Calculated properties

Within r²SCAN, the P(O) defect (site 1 of 3) in Sr2ZnO3 (Pnma) (1/24 substitution) is found to have a ΔE_sub of 5.0 eV.